Calculated properties

PW (space group I4_1md, tetragonal) / DFT (r2SCAN) / density: 12.32 g/cm3 / ΔE vs. competing phases: 45 meV per atom / energy of cohesion: 6.06 eV per atom / Fermi-level density of states: 0.53 per eV per atom [expt.: PW (Pnma): density 12.4 g/cm³]